First-principles data

Compound, Space group, Theory, Result
Sn3SeTe2, P-3m1, GGA-PBEsol, G_VRH 30.70 GPa; Hill Young's modulus E_H 76.33 GPa; Poisson's ratio (Hill) 0.243; v_L (polycrystal) 3.732 km/s; transverse acoustic velocity v_T in polycrystalline form 2.173 km/s; Debye temperature derived from elastic moduli 232.6 K
cubic PbCuDy, F4̄3m, HISS, calculated E_g 0.00 eV